Calculated properties

Calculations on C on Si's site near the interface of SiO2 on the polar faces of 4H-SiC (0.8 Å into the 4H-SiC from interface 1, the Si face, (0001), of 4H-SiC against SiO2, at a site bonded to 3 C + 1 O) with DFT-r2SCAN (remark: one site in one model; not converged with the cell's size; the same calculation in HSE06 missed its lab check) yield an Et − Ev (0/-2), 4H-SiC of 2.49 eV.